AlHBr* → AlBr* + H* on D0₂₃-ZrAl3(110), Al-terminated was studied in harmonic transition-state theory on r2SCAN+rVV10//rev-vdW-DF2 (remark: the same calculation in rev-vdW-DF2 missed its lab check on barriers), where its log10 k_fwd (s⁻¹) at 200 °C equals 10.4, its log10 k_fwd (s⁻¹) at 300 °C equals 11.0, its log10 k_fwd (s⁻¹) at 400 °C equals 11.4 and its log₁₀(k_−1/s⁻¹), reverse step, per site with θ = 1 for each reacting adsorbate, T = 300 °C equals 11.0.
Within harmonic transition-state theory on optB88-vdW//rev-vdW-DF2, the bond-breaking step COOH* → CO* + OH* on the Al/Cu-terminated (101) slab of θ-CuAl2 (remark: the same calculation in rev-vdW-DF2 missed its lab check on barriers; the saddle is mainly another motion than the bond's breaking) is found to have a log10 k_fwd (s⁻¹) at 200 °C of 6.8, a log10 k_fwd (s⁻¹) at 300 °C of 8.0, a log10 k_fwd (s⁻¹) at 400 °C of 8.8 and a log₁₀(k_−1/s⁻¹), reverse step, per site with θ = 1 for each reacting adsorbate, T = 300 °C of 2.3.
the formation of 2 OH* from H2O2* on Mo(110) at a precoverage of 12.5 CO nm⁻² (A = 1.12 nm²) was studied in harmonic transition-state theory on optB88-vdW//rev-vdW-DF2 (remark: the same calculation in rev-vdW-DF2 missed its lab check on clean surfaces' barriers; no saddle was found on the path), where its log10 k_fwd (s⁻¹) at 200 °C equals 13.0, its log10 k_fwd (s⁻¹) at 300 °C equals 13.1, its log10 k_fwd (s⁻¹) at 400 °C equals 13.1 and its log₁₀(k_−1/s⁻¹), reverse step, per site with θ = 1 for each reacting adsorbate, T = 300 °C equals -27.5.
Within harmonic transition-state theory on optB88-vdW//rev-vdW-DF2, the elementary step CCC* → C2* + C* over Ru(10-15) in the presence of 14.8 preadsorbed O* per nm² (A = 1.35 nm²) (remark: the same calculation in rev-vdW-DF2 missed its lab check on clean surfaces' barriers; the surface itself rearranges; the layer rearranges into a higher form than its reference, and a lower one may exist; the search may have missed a lower arrangement of the layer; only an estimate, as no saddle converged) is found to have a log10 k_fwd (s⁻¹) at 200 °C of 6.0, a log10 k_fwd (s⁻¹) at 300 °C of 7.2, a log10 k_fwd (s⁻¹) at 400 °C of 8.1 and a log₁₀(k_−1/s⁻¹), reverse step, per site with θ = 1 for each reacting adsorbate, T = 300 °C of 4.3.
Within harmonic transition-state theory on RPBE//rev-vdW-DF2, the reaction Hf(cyclo[C(CH2)CHCHCHCH])(MeCp)* → Hf(MeCp)* + cyclo[C(CH2)CHCHCHCH]* on Si-terminated HfSi(210) (axes b < c < a) (remark: an adsorbate's ring lies on the surface, and has nearly left its metal) is found to have a log10 k_fwd (s⁻¹) at 200 °C of 6.7, a log10 k_fwd (s⁻¹) at 300 °C of 7.9 and a log10 k_fwd (s⁻¹) at 400 °C of 8.8.
Within harmonic transition-state theory on r2SCAN+rVV10//rev-vdW-DF2, the reaction SiHOC(CF3)(CHC(CF3)(O))* → SiOC(CF3)(CHC(CF3)(O))* + H* on Ir(100) (remark: the same calculation in rev-vdW-DF2 missed its lab check on barriers; the barrier may be far too high, as the top wasn't joined to the reactant; no saddle, as the path falls straight to the products) is found to have a log10 k_fwd (s⁻¹) at 200 °C of 4.4, a log10 k_fwd (s⁻¹) at 300 °C of 6.0, a log10 k_fwd (s⁻¹) at 400 °C of 7.0 and a log₁₀(k_−1/s⁻¹), reverse step, per site with θ = 1 for each reacting adsorbate, T = 300 °C of 2.6.
the reaction Ni(CH2CHCH2)(Cp)* → Ni(Cp)* + CH2CHCH2* on Al/Ni-terminated NiAl(110) precovered with 5.3 CH3 per nm² (0.94 nm² cell) was studied in harmonic transition-state theory on rev-vdW-DF2 (remark: this method missed its lab check on clean surfaces' barriers; DFT didn't follow the whole path; may be too fast, as any rise to the separated fragments isn't counted), where its log10 k_fwd (s⁻¹) at 200 °C equals 1.2, its log10 k_fwd (s⁻¹) at 300 °C equals 3.2, its log10 k_fwd (s⁻¹) at 400 °C equals 4.7 and its log₁₀ of the reaction probability per gas-surface collision at 300 °C, without blocking by the layer equals -8.3.
the reaction IrF6* → IrF5* + F* on Si-terminated IrSi(011) (axes b < a < c) precovered with 3.8 N(CH3)2 per nm² (A = 1.57 nm²) was studied in harmonic transition-state theory on r2SCAN+rVV10//rev-vdW-DF2 (remark: the same calculation in rev-vdW-DF2 missed its lab check on clean surfaces' barriers; the layer rearranges into a higher form than its reference, and a lower one may exist; may be too fast, as any rise to the separated fragments isn't counted), where its log10 k_fwd (s⁻¹) at 200 °C equals 8.0, its log10 k_fwd (s⁻¹) at 300 °C equals 8.8 and its log10 k_fwd (s⁻¹) at 400 °C equals 9.3.
Within harmonic transition-state theory on r2SCAN+rVV10//rev-vdW-DF2, the reaction SiH3N(CH3)2* → SiH2N(CH3)2* + H* on Si-terminated tetragonal WSi2(112) precovered with 8.0 Cl per nm² (1.24 nm² cell) (remark: the same calculation in rev-vdW-DF2 missed its lab check on clean surfaces' barriers; the surface itself rearranges; the layer has a lower arrangement that the search missed; may include a further rebuilding of the surface; may be too fast, as any rise to the separated fragments isn't counted) is found to have a log10 k_fwd (s⁻¹) at 200 °C of -5.1, a log10 k_fwd (s⁻¹) at 300 °C of -2.3 and a log10 k_fwd (s⁻¹) at 400 °C of -0.2.
N2H4(ad) → NH2NH(ad) + H(ad) on EtCp/Rh(111) (EtCp precoverage 1.9 × 10¹⁴ cm⁻²) (A = 1.57 nm²) was studied in harmonic transition-state theory on rev-vdW-DF2 (remark: this method missed its lab check on clean surfaces' barriers), where its log10 k_fwd (s⁻¹) at 200 °C equals 5.4, its log10 k_fwd (s⁻¹) at 300 °C equals 6.6, its log10 k_fwd (s⁻¹) at 400 °C equals 7.4 and its log₁₀(k_−1/s⁻¹), reverse step, per site with θ = 1 for each reacting adsorbate, T = 300 °C equals 4.2.
the splitting of surface-bound MoO2Br2 into adsorbed MoOBr2 and one oxygen adatom on the silicon-terminated (112) face of tetragonal MoSi2 precovered with 5.6 iodine atoms per square nanometer (A = 1.24 nm²) was studied in harmonic transition-state theory on optB88-vdW//rev-vdW-DF2 (remark: the same calculation in rev-vdW-DF2 missed its lab check on clean surfaces' barriers; the surface itself rearranges; the layer rearranges into a higher form than its reference, and a lower one may exist; the barrier may be too high, as the path starts above the reactants' lowest state; the search may have missed a lower arrangement of the layer; may be too fast, as any rise to the separated fragments isn't counted), where its log10 k_fwd (s⁻¹) at 200 °C equals -1.5, its log10 k_fwd (s⁻¹) at 300 °C equals 1.0 and its log10 k_fwd (s⁻¹) at 400 °C equals 2.8.
Within harmonic transition-state theory on RPBE//rev-vdW-DF2, the reaction Si2Cl6* → 2 SiCl3* on Si-terminated CoSi2(111) precovered with 2.7 Me-amd per nm² (1.49 nm² cell, Me-amd: N,N'-dimethylacetamidinate) (remark: the layer has a lower arrangement that the search missed; the barrier may be too low, as DFT didn't follow the whole path; may be too fast, as any rise to the separated fragments isn't counted; the reactant is unbound in this method, so this means little) is found to have a log10 k_fwd (s⁻¹) at 200 °C of 4.2, a log10 k_fwd (s⁻¹) at 300 °C of 5.9 and a log10 k_fwd (s⁻¹) at 400 °C of 7.2.
Within harmonic transition-state theory on optB88-vdW//rev-vdW-DF2, the reaction Si2Cl6* → 2 SiCl3* on Co/Si-terminated CoSi(100) precovered with 2.6 Me-amd per nm² (1.56 nm² cell, Me-amd: N,N'-dimethylacetamidinate) (remark: the same calculation in rev-vdW-DF2 missed its lab check on clean surfaces' barriers; the barrier may be too high, as the path starts above the reactants' lowest state; the barrier may be too low, as DFT didn't follow the whole path; may be too fast, as any rise to the separated fragments isn't counted) is found to have a log10 k_fwd (s⁻¹) at 200 °C of 0.5, a log10 k_fwd (s⁻¹) at 300 °C of 2.8, a log10 k_fwd (s⁻¹) at 400 °C of 4.5 and a log₁₀ of the reaction probability per gas-surface collision at 300 °C, without blocking by the layer of -2.8.
Within harmonic transition-state theory on r2SCAN+rVV10//rev-vdW-DF2, *NH3 → *NH2 + *H on Ni2Al3(10-11) (Al-terminated) (remark: the same calculation in rev-vdW-DF2 missed its lab check on barriers) is found to have a log10 k_fwd (s⁻¹) at 200 °C of 4.1, a log10 k_fwd (s⁻¹) at 300 °C of 5.6, a log10 k_fwd (s⁻¹) at 400 °C of 6.6, a log₁₀(k_−1/s⁻¹), reverse step, per site with θ = 1 for each reacting adsorbate, T = 300 °C of -3.3 and a log10 of the reactive sticking probability at 300 °C of -0.1.
Within harmonic transition-state theory on RPBE//rev-vdW-DF2, the reaction Ti(N(CH3)2)2Cl2* + SiH3* → Ti(N(CH3)2)2Cl* + SiH3Cl* on Si-terminated C49-TiSi2(021) (axes a < c < b) is found to have a log10 of the site-normalized forward rate constant in s⁻¹ at unit coverages, 200 °C of 0.8, a log10 of the site-normalized forward rate constant in s⁻¹ at unit coverages, 300 °C of 2.9, a log10 of the site-normalized forward rate constant in s⁻¹ at unit coverages, 400 °C of 4.3 and a log₁₀(k_−1/s⁻¹), reverse step, per site with θ = 1 for each reacting adsorbate, T = 300 °C of 8.2.
the loss of one Br atom from adsorbed Hf(NH)Br4 to the Hf/N-terminated HfN(100) surface, leaving Hf(NH)Br3* and Br* was studied in harmonic transition-state theory on rev-vdW-DF2 (remark: this method missed its lab check on barriers), where its log10 k_fwd (s⁻¹) at 200 °C equals 8.3, its log10 k_fwd (s⁻¹) at 300 °C equals 9.0, its log10 k_fwd (s⁻¹) at 400 °C equals 9.5 and its log₁₀(k_−1/s⁻¹), reverse step, per site with θ = 1 for each reacting adsorbate, T = 300 °C equals 3.0.
reaction of adsorbed Co(acac)2 with adsorbed O to Co(acac)* + CH3C(O)2CHC(CH3)O* on Co(0001) (acac: acetylacetonate) was studied in harmonic transition-state theory on rev-vdW-DF2 (remark: this method missed its lab check on barriers; only an estimate, as no saddle converged), where its log10 of the site-normalized forward rate constant in s⁻¹ at unit coverages, 200 °C equals -13.3, its log10 of the site-normalized forward rate constant in s⁻¹ at unit coverages, 300 °C equals -8.8, its log10 of the site-normalized forward rate constant in s⁻¹ at unit coverages, 400 °C equals -5.6 and its log₁₀(k_−1/s⁻¹), reverse step, per site with θ = 1 for each reacting adsorbate, T = 300 °C equals -0.9.
SiHCl3* → SiCl3* + H* on Ni/Si-terminated NiSi(111) with 0.6 iPr-dad per nm² (1.54 nm² cell, iPr-dad: 1,4-diisopropyl-1,4-diazabutadiene) was studied in harmonic transition-state theory on RPBE//rev-vdW-DF2 (remark: may be too fast, as any rise to the separated fragments isn't counted; the reactant is unbound in this method, so this means little), where its log10 k_fwd (s⁻¹) at 200 °C equals 7.1, its log10 k_fwd (s⁻¹) at 300 °C equals 7.9 and its log10 k_fwd (s⁻¹) at 400 °C equals 8.5.
the reaction Pt(CH3)2(Cp)* → Pt(CH3)(Cp)* + CH3* on Pt(111) was studied in harmonic transition-state theory on optB88-vdW//rev-vdW-DF2 (remark: the same calculation in rev-vdW-DF2 missed its lab check on barriers; an adsorbate's ring lies on the surface, and has nearly left its metal), where its log10 k_fwd (s⁻¹) at 200 °C equals 6.3, its log10 k_fwd (s⁻¹) at 300 °C equals 7.4, its log10 k_fwd (s⁻¹) at 400 °C equals 8.1 and its log₁₀(k_−1/s⁻¹), reverse step, per site with θ = 1 for each reacting adsorbate, T = 300 °C equals 4.2.
Within harmonic transition-state theory on RPBE//rev-vdW-DF2, the reaction Ru(tmm)(CO)* → Ru(tmm)* + CO* on Al/Ru-terminated RuAl(110) (tmm: trimethylenemethane) is found to have a log10 k_fwd (s⁻¹) at 200 °C of 9.7, a log10 k_fwd (s⁻¹) at 300 °C of 10.2, a log10 k_fwd (s⁻¹) at 400 °C of 10.6 and a log₁₀(k_−1/s⁻¹), reverse step, per site with θ = 1 for each reacting adsorbate, T = 300 °C of 7.5.
the loss of one I atom from adsorbed SiI2N(CH3)2 to the Si/Ti-terminated Ti5Si3(0001) surface, leaving SiIN(CH3)2* and I* was studied in harmonic transition-state theory on optB88-vdW//rev-vdW-DF2 (remark: the same calculation in rev-vdW-DF2 missed its lab check on barriers; the program warned about an electronic state), where its log10 k_fwd (s⁻¹) at 200 °C equals 5.5, its log10 k_fwd (s⁻¹) at 300 °C equals 6.7, its log10 k_fwd (s⁻¹) at 400 °C equals 7.6 and its log₁₀(k_−1/s⁻¹), reverse step, per site with θ = 1 for each reacting adsorbate, T = 300 °C equals -4.7.
SiCl4* → SiCl3* + Cl* over Ni-terminated δ-Ni2Si(100) (axes b < a < c) in the presence of 7.6 O per nm² (A = 1.05 nm²) was studied in harmonic transition-state theory on optB88-vdW//rev-vdW-DF2 (remark: the same calculation in rev-vdW-DF2 missed its lab check on clean surfaces' barriers; the surface itself rearranges; the layer rearranges into a lower form than its reference; the layer has a lower arrangement that the search missed; counts from the reactant's rearranged layer; may include a further rebuilding of the surface), where its log10 k_fwd (s⁻¹) at 200 °C equals 4.6, its log10 k_fwd (s⁻¹) at 300 °C equals 5.9 and its log10 k_fwd (s⁻¹) at 400 °C equals 6.9.
*SiClF3 → *SiClF2 + *F on Mo5Si3(110) (Si-terminated) was studied in harmonic transition-state theory on optB88-vdW//rev-vdW-DF2 (remark: the same calculation in rev-vdW-DF2 missed its lab check on barriers; DFT didn't follow the whole path), where its log10 k_fwd (s⁻¹) at 200 °C equals 3.3, its log10 k_fwd (s⁻¹) at 300 °C equals 4.8, its log10 k_fwd (s⁻¹) at 400 °C equals 5.8, its log₁₀(k_−1/s⁻¹), reverse step, per site with θ = 1 for each reacting adsorbate, T = 300 °C equals 1.1 and its log10 of the reactive sticking probability at 300 °C equals -8.1.